Computed values

compound & space group & theory & enthalpy of formation [eV/atom] \\
\hline
Mg(IO3)2 & P21 & DFT-r2SCAN & -0.98 \\
Ba$_2$AcAu$_3$Si$_3$ & P6$_3$/mmc & r²SCAN+rVV10 & -0.74 \\
Zr$_2$TcAg & P4/mmm & DFT-PBE & -0.27 \\
Zr$_2$Zn & I4/mmm & r²SCAN+rVV10 & -0.20 \\
MgZrNi$_2$Bi$_2$ & P$\bar{4}$m2 & r²SCAN+rVV10 & -0.41 \\
SmBiO2S & P3m1 & DFT-r2SCAN & -2.22 \\
Li$_2$ZnO$_2$ & P4$_2$/nmc & r²SCAN+D4 & -1.85 \\
YTiNbO6 & Cm & DFT-r2SCAN & -3.39 \\
Ti$_3$MoRe & R3m & DFT-r2SCAN & -0.27 \\
Ti2CoGa8 & P4/mmm & DFT-r2SCAN & -0.33 \\
Rb$_2$Sn$_2$S$_5$ & Cmcm & r²SCAN+rVV10 & -0.89 \\
Na$_4$Mg$_5$Se$_5$Cl$_4$ & Pmn2$_1$ & DFT-PBEsol & -1.46 \\